At the DFT (LDA) level, a (100)-oriented TaSiAs surface (P4/nmm) (7.0 Å thick layer) shows a work function Φ of 4.75 eV.
According to DFT-PBEsol, CsKAgInCl6 (F-43m) has a me* of 0.26 mₑ.
According to DFT-PBEsol, the (10-10) surface of YSc2N3 (P-3m1) (5.6 Å film) has a surface energy of 3.14 J/m^2.
According to DFT-PBEsol, the (100) surface of HfZrC2 (P4/nmm) (8.2 Å film) has a work function Φ of 3.68 eV.
According to DFT-r2SCAN, rutile HfO2 (P42/mnm) has a computed maximum gap around the Fermi energy of 4.526 eV and a computed electronic gap between occupied and empty levels of 4.526 eV. Experiment gives HfO2 (phase not stated) a band gap of 6.0 eV (gate oxide).
According to DFT-PBEsol, TiGeCSi (P3m1) has an electronic DOS in a window of about ±0.4 eV centered on the Fermi energy of 0.162 states/eV per atom.
According to DFT-PBE, the (010) surface of RhSi (P21/c) (9.2 Å film) has a mean NN distance of 2.389 angstrom, a distance between the top and bottom atomic planes of the slab of 7.510 angstrom and a shortest interatomic distance of 2.331 angstrom.
According to DFT-PBEsol, a (11-20)-oriented CuPt-type GaAs0.5Sb0.5 surface (4.2 Å thick layer) has an ionization potential (IP) of 5.03 eV.
According to DFT (LDA), a (0001)-oriented beta-Ge3N4 surface (P6_3/m) (7.8 Å thick layer) has an electron affinity χ of 5.48 eV.
According to DFT-PBE, a (11-20)-oriented HgBaO2 surface (R-3m) (8.4 Å thick layer) has an ionization potential (IP) of 4.19 eV.
At the DFT-PBE level, In3P2As (I-4m2) shows an elastic modulus C44 of 38.67 GPa, a ν (Hill average) of 0.278, a Vickers hardness HV from an empirical formula of 4.459 GPa, a polycrystalline longitudinal elastic wave velocity vl of 4.437 km s⁻¹, a S-wave velocity of the polycrystalline material of 2.459 km s⁻¹ and a θD^el of 270.9 K.
According to PBE+D3, a neutral Sn interstitial in SnGe (P21/m) (24-atom cell, Sn-rich) (remark: doubtful: it includes the strain energy of another functional's geometry) has a defect formation enthalpy ΔHf of 2.04 eV.
According to DFT-PBEsol, a neutral Li vacancy (8-fold site) in Li3BN2 (I41/amd) (24-atom cell) has a displacement d_max of the most displaced host atom of 1.223 angstrom.
At the DFT (LDA) level, a neutral Bi vacancy defect in BiInNi3 (P-6m2) (30-atom cell, chemical potentials of the pure elements) (remark: doubtful: it includes the strain energy of another functional's geometry) shows a defect formation enthalpy ΔHf of 1.30 eV.
At the rev-vdW-DF2 level, a (100)-oriented ordered In0.5Ga0.5S surface (Pmn2_1) (3.8 Å thick layer) shows an ionization potential (IP) of 5.63 eV.
According to DFT-PBE, CoNi2Si6 (I4/mmm) has an a-axis lattice constant of 3.823 angstrom, a c of 16.14 angstrom, a ρ of 4.854 g/cc, a mean NN distance of 2.324 angstrom and a shortest interatomic distance of 2.319 angstrom.